Calculated properties

the reaction SiH3N(CH3)2* → SiH2N(CH3)2* + H* on Co/Si-terminated CoSi(100) precovered with 3.4 CH2CHCH2 per nm², 1.17 nm² cell by optB88-vdW//rev-vdW-DF2 (remark: the same calculation in rev-vdW-DF2 missed its lab check on clean surfaces' barriers; the barrier may be too high, as the path starts above the reactants' lowest state; the layer rearranges into a higher form than its reference, and a lower one may exist) → saddle-point energy with respect to the gaseous reactant -0.41 eV, transition-state destabilization relative to the clean surface, both energies referenced to the gas (positive = less stable) 1.47 eV
AlHCl₂(ads) → AlHCl(ads) + Cl(ads) on Al/Cu-terminated η2-CuAl(001) in the b < c < a axis setting by RPBE//rev-vdW-DF2 → forward activation barrier from the adsorbed reactant 0.27 eV, saddle-point energy with respect to the gaseous reactant -1.03 eV
interstitial H in amorphous In-Ga-Zn oxide (In:Ga:Zn = 2:3:1), 174-atom sample no. 8 by DD-PBE0 + transition-state theory with r2SCAN prefactors (remark: a learned potential made the glass; the activation energy is too high, to judge by measurements) → log10 D (cm²/s) at 100 °C, E_F at the CBM, with trapping in charge state -1 -19.0
TiO₂(001) (anatase, hydroxylated, terminal OH at 4.7 nm⁻²), surface O atom (bonded to 2 Ti, and to O of the adsorbate; 2.0 Å below the adsorbate-free surface's top heavy atom) beside adsorbed atomic O, adsorbate coverage of 0.78 per nm² by HSE06 ΔSCF on r2SCAN+rVV10 geometries (remark: the real surface's full reconstruction is left out; a bond of the surface opens; less sure, as electrons probably drifted into a level that the hole pulls down) → O 1s binding energy (referenced to the vacuum level of the adsorbate-free surface, calibrated to one measured line) 537.95 eV, binding energy offset of the oxygen 1s photoemission peak from the substrate's own peak 2.20 eV
amorphous Zn₂SiO₄ network, reaction Zn-O + CH3OH → Zn-OCH3 + H-O of one molecule with one Zn-O bond, at one 1.94 Å bond picked for a low transition state, with the attacked Zn bonded to 4 O, and the leaving O to 1 Si and 2 Zn at angles of 91° and 164° to the bond, with the molecule beside it, before it reacts by r2SCAN+rVV10 (remark: a learned potential made the glass; other bonds change too) → attacked-Zn Bader charge 1.39 e, q_Bader(leaving O) -1.49 e, Bader effective charge of the O atom originating from the molecule -1.20 e, Bader charge on the transferred H atom 0.66 e
product adduct in the gas-phase ligand-exchange reaction of TaH₂Cl₃ with AlH₃ to give TaH₃Cl₂ and AlH₂Cl, multiplicity = 1 by r2SCAN-D4//ωB97X-D3(BJ) (remark: not checked against measurements) → H_rel (298 K, separated reactants as zero) -163.6 kJ/mol
amorphous indium gallium oxide (In:Ga = 2:1 in atomic ratio) with interstitial oxygen, where the defect of charge 0 is a peroxide species, first O coordinated to Ga at 2.07 Å and In at 2.31 and 2.55 Å, second to In at 2.14 and 2.19 Å by HSE06 (relaxed in HSE06) (remark: a learned potential made the glass; not checked against measurements, and a related check on crystals missed; the RPA puts such levels lower in energy; one site in one model) → (0/2−) thermodynamic transition level below the conduction band edge 0.83 eV
diamond (carbon), substitutional Y impurity, defect charge +1, concentration 1e20 cm⁻³, carrier-phonon scattering not included by r2SCAN + T-matrix and Boltzmann transport (remark: this method missed its lab check on dopants that give free carriers; rough, as its electronic state depends on the k-points; rough, as a distortion around the defect is nearly unstable; its structure depends on the supercell's size) → ⟨τ_ph-def⁻¹⟩ at 4 THz (IFC perturbation only) 940 ns⁻¹, ⟨τ_ph-def⁻¹⟩ at 6 THz (IFC perturbation only) 24 ns⁻¹, ⟨τ_ph-def⁻¹⟩ at 8 THz (IFC perturbation only) 17 ns⁻¹, ⟨τ_ph-def⁻¹⟩ at 12 THz (IFC perturbation only) 62 ns⁻¹, ⟨τ_ph-def⁻¹⟩ at 16 THz (IFC perturbation only) 190 ns⁻¹, ⟨τ_ph-def⁻¹⟩ at 24 THz (IFC perturbation only) 150 ns⁻¹
GaAl₃P₄ in P-43m, Al-site Ce, atomically ordered alloy by G₀W₀@r2SCAN + r2SCAN relaxation energies (remark: less sure for a partly filled d or f shell; a doubtful quasiparticle; not converged with the cell's size; not checked against measurements) → (+/0) thermodynamic transition level above the valence band edge 0.81 eV
the reaction PtF* + H* → Pt* + HF* on Pt(111) by r2SCAN+rVV10//rev-vdW-DF2 (remark: the same calculation in rev-vdW-DF2 missed its lab check; the saddle is only one stage's, and another may be higher; DFT didn't follow the whole path) → reaction barrier referenced to the separately adsorbed reactants 0.56 eV
a shorted capacitor of polar (Pca21) Hf0.5Zr0.5O2 (001) on Ti-ended TiN(111) and under Au(111), 8 cation planes thick, ordered alloy, rock-salt TiN and fcc Au strained to fit the film, abrupt single-domain model, polarization counted from cubic fluorite, polarized toward the top interface, at the interface that the polarization points away from by r2SCAN+rVV10 (remark: not checked against measurements; an electrode reconstructed) → interplanar distance from the film's interfacial cation layer to the nearest electrode plane 2.83 Å, Δz_buckling (first electrode layer) 0.14 Å, area-normalized Bader charge of the adjacent half-electrode 6.38 e/nm², mean QTAIM charge of the outermost O atoms in the film -1.40 e, maximum height of the film's O atoms above its outermost cation plane 1.73 Å
dissociation of adsorbed CH₂N into adsorbed HCN and H on the Al/Ru-terminated RuAl(110) surface by RPBE//rev-vdW-DF2 → forward activation barrier from the adsorbed reactant 0.82 eV
a regular Si-Si bond with added H and F near the interface of SiO2 on Si0.75Ge0.25(001) strained to Si, 1.6 Å into the Si0.75Ge0.25 from interface 1 by TASK (remark: one site in one model; one charge is only metastable; its depth differs with its charge; the same calculation in HSE06 missed its lab check) → thermodynamic charge-state transition energy (+1/0) from the valence band top of Si₀.₇₅Ge₀.₂₅ -0.91 eV
bare 4H-SiC(11-20), O atom (in C5H7O2; bonded to C, and to Si of the surface; one of 2 alike) of reacted acetylacetone (enol) (split into C5H7O2 (on C and Si) and H (on C)), coverage 0.93 per nm² by r2SCAN+rVV10 (remark: other products may be lower) → r(O-C) 1.38 Å, bond length between adsorbate O and surface Si 1.66 Å, perpendicular height above the outermost heavy atom of the adsorbate-free substrate 1.3 Å
scandium-doped wurtzite Zn₀.₆₇Mg₀.₃₃O (12.5% of the cation sites) with 6.25% compensating cation vacancies, 0 GPa, Zn₂₃Mg₁₆Sc₆O₄₈ quasirandom supercell, single configuration, one polar domain by r2SCAN+rVV10 (remark: not checked against measurements; functionals disagree widely) → stress-form piezoelectric constant (e33) 2.83 C/m²
near-interface P_Si in SiO₂/4H-SiC (polar faces), at a depth of 0.8 Å in 4H-SiC, measured from interface 1 between its Si face (0001) and SiO₂ by HSE06 (remark: one site in one model; shallow levels aren't counted) → trap charge state in equilibrium with E_F at E_v of 4H-SiC 1 e, stable defect charge in the n-type limit (E_F = E_CBM) of 4H-SiC -1 e